Within r2SCAN meta-GGA, BaSr2In6 intermetallic in P6/mmm is found to have a 450 nm reflectance of 49 %, a 550 nm reflectance of 40 %, a 633 nm reflectance of 50 % and a 650 nm reflectance of 51 %.
Within r2SCAN+rVV10, GaSiAsS in P3m1 is found to have a dNN(Ga–S) of 2.34 Å and a dNN(Si–As) of 2.37 Å.